Computed values

half-Heusler HfPtGe (F-43m, No. 216) by PBE (remark: without LO-TO splitting) -> maximum zone-center phonon frequency (no LO-TO splitting) 176 cm⁻¹
intermetallic RhNi5Cu2Al8 (Cmmm, No. 65) by PET-OMat-S (machine-learned potential) -> lowest zone-centre optic mode frequency (negative when imaginary) 57.61 cm⁻¹
Fe2Co3Ni (P3m1), +3% biaxial strain in the (11-20) plane, other dimensions held by LDA -> DOS within ~0.2 eV of E_F 1.206 states/eV per atom, spin polarization near the Fermi level -70.26 %, largest on-site spin moment 2.584 Bohr magnetons
Ga2AlPAs2 (P3m1, No. 156), +1% equibiaxial strain in (0001), other strain components zero by PBE -> energy difference ΔE with respect to the unstrained lattice 2.365 meV/atom, average in-plane normal stress (+ tensile, − compressive) 1.632 GPa